Compound  Space group  Case  Theory  Remark  Result
Ca<sub>4</sub>LaO<sub>10</sub>B<sub>3</sub>  Cm, no. 8  O vacancy, crystallographic site 2a located at 0.17, 0, 0.08  r2SCAN with HSE06 band edges  -  ZPL of the conduction-band-to-defect transition (initial charge state +2) 3.17 eV; Franck–Condon shift for electron capture at charge +2 1.09 eV; average vibrational quantum for electron capture by a centre of charge +2 51 meV; Huang–Rhys factor S (lower bound, electron capture, q = +2) 21.3; classical barrier for nonradiative electron capture in the +2 charge state 0.98 eV; emission maximum assuming radiative electron capture by a center of charge +2 2.08 eV
Ca2GaRuO6  P21/c  (001) surface, ending in Ca2O2 over 2 O, from the bulk band edges  DFT-r2SCAN  -  electron affinity 2.76 eV
LaAlO3  -  H migration by the interstitial mechanism, rhombohedral, charge -1  RPA+ on r2SCAN's orbitals  this method missed its lab check  E<sub>m</sub> in the (0 0 1) plane 1.23 eV
orthorhombic Ta<sub>3</sub>N<sub>5</sub>  -  substitutional Cr on the Ta site, 8f lattice site located at 0, 0.13, 0.56  r2SCAN with HSE06 band edges  -  ZPL of the conduction-band-to-defect transition (initial charge state 0) 1.24 eV; Franck–Condon shift for electron capture at charge 0 0.81 eV; average vibrational quantum for electron capture by a centre of charge 0 68 meV; classical barrier for nonradiative electron capture in the 0 charge state 0.06 eV
Ni2Sc2O7  Fd-3m  Ni on Sc's site  r2SCAN with HSE06 band edges  -  (+/0) donor level above the valence band 0.71 eV; (+/0) donor level below the conduction band 1.30 eV; (0/−) acceptor level above the valence band 1.41 eV; (0/−) acceptor level below the conduction band 0.59 eV
spinel Sc<sub>2</sub>CdSe<sub>4</sub>(111) surface  -  half a layer of Sc termination above Cd  r2SCAN+rVV10  -  E<sub>SS</sub> − E<sub>V</sub> (filled surface states) 0.11 eV; direction-averaged surface stress (tensile positive) -0.1 N/m
PbTaS2  P63/mmc  (10-10) surface, ending in Ta over Pb2S4  DFT-r2SCAN  -  WF 4.11 eV
LaS2  Pnma  (201) surface, ending in S over S and 2 S  DFT-r2SCAN  -  surface formation energy 0.59 J/m^2
Mn<sub>2</sub>Nb(10-10) surface  P6<sub>3</sub>/mmc, no. 194  Mn termination above 2 Nb  DFT-r2SCAN  -  surface formation energy 2.24 J/m^2
zinc-blende GaSb  -  interstitial P diffusion, q = -1  DFT-HSE06  The final single points moved r2SCAN's barrier by +0.25 eV, so it depends on the k-points, or on which electronic state a run finds  migration barrier in all three dimensions 0.85 eV
Y<sub>4</sub>CS  P2/m, no. 10  neutral S vacancy, S-rich limit  DFT-r2SCAN  -  formation energy without structural relaxation 5.08 eV; change in net magnetic moment 0.0 μ_B
PrMoO4Br  P-1  (001) surface, ending in Br over O, from the bulk band edges  DFT-r2SCAN  4f levels left out  electron affinity 5.24 eV
Sc<sub>3</sub>C(0001) surface  R-3m, no. 166  half a layer of C termination above Sc  DFT-r2SCAN  -  change in distance of the outermost C atoms from the slab midplane on relaxation -2.80 Å
SnSr<sub>2</sub>S<sub>4</sub>  Ama2, no. 40  substitutional N on the S site, site 4b, x/a = 0.25, y/b = 0.07, z/c = 0.81  r2SCAN+rVV10 with HSE06 band edges  -  full width at half maximum of the emission band at 300 K for electron capture at charge 0 0.45 eV
wurtzite BeO  -  interstitial N diffusion, q = -1  DFT-HSE06  -  energy barrier for three-dimensional migration 1.89 eV
TaTi<sub>7</sub>N<sub>8</sub>  Fm-3m, no. 225  neutral N vacancy, Wyckoff position 24e at (0.25, 0, 0), N-rich limit  DFT-r2SCAN  -  formation energy without structural relaxation 2.99 eV; change in net magnetic moment 0.0 μ_B